Computed values

DFT (r2SCAN) predicts that rhombohedral Y₃HfN₄ (No. 166) has a bulk modulus of 195 GPa. DFT (r2SCAN) predicts that ScMo (P4/nmm) has a net moment of 0.00 μB per atom. DFT (r2SCAN) gives orthorhombic CeNi₅B₂ (No. 71) a net moment of 0.00 μB per atom. DFT-PBEsol gives trigonal ZrAl₄C₄ (No. 164) a net moment of 0.00 μB per atom. DFT (r2SCAN) predicts that triclinic Y₃Hf(PO₄)₄ (No. 1) has an energy of formation of -3.11 eV per atom. DFT-PBEsol predicts that orthorhombic Sr₄IrZn₃ (No. 25) has an energy of formation of -0.20 eV per atom. a learned potential, harmonic, on a structure that the potential relaxed and DFT didn't gives trigonal KCaBiCl₆ (No. 163) a lowest optical phonon at Γ (negative if imaginary) by a learned potential of 32 cm⁻¹, a highest phonon at Γ without the LO shift by a learned potential of 286 cm⁻¹, a lowest phonon among the waves that double the cell (negative if imaginary) by a learned potential of 16 cm⁻¹, a most imaginary phonon (negative, or 0 if there is none) by a learned potential of 0 cm⁻¹, a top of the phonon spectrum by a learned potential of 289 cm⁻¹ and a mean phonon frequency by a learned potential of 138 cm⁻¹. r2SCAN+rVV10, without spin-orbit coupling, over all directions gives stannite Cu₂ZnSnS₄ a mean electron mass of 0.13 electron masses.